Simulation summary

| Compound | Symmetry | Case | Theory | Result |
|---|---|---|---|---|
| SrPtGa$_{6}$ | P4/mmm | - | HSE06 | density of states within about 0.4 eV of the Fermi energy 0.240 states/eV per atom |
| CdF2 | P42/mnm | (110) surface, 10.8 Å film | SevenNet-0 (machine-learned potential) | surface energy σ 0.38 J/m2 |
| Li$_{2}$SiS$_{3}$ | Imm2 | - | PBEsol | median optical transition energy E$_{med}$ 6.774 eV |
| Ga$_{8}$TeSe$_{3}$S$_{4}$ | Cm | - | HSE06+D3(BJ) | formation enthalpy -0.70 eV per atom |